DFT results

Formula & Functional & Remark & Electron barrier [eV] & Hole barrier [eV] \\
\hline
monolayer GeSe on Os(0001) & r2SCAN+rVV10 with HSE06 band edges & the sheet didn't stay whole; this method failed a lab check: a barrier's change between two contacts, against spectra & 0.84 & 1.03 \\
Y$_{2}$C on Ge(111) & r2SCAN with HSE06 band edges & this method failed its lab check & 0.47 & 0.19 \\
CaAu$_{5}$ on β-Ga$_{2}$O$_{3}$(100) & r2SCAN with HSE06 band edges & this method failed its lab check & 0.32 & 3.87 \\
Hg$_{2}$GeSe$_{4}$(001) covered by Nb$_{2}$C(011) & r2SCAN+rVV10 with HSE06 band edges & this method failed a lab check: a barrier's change between two metals on one substrate & 0.11 & 1.01 \\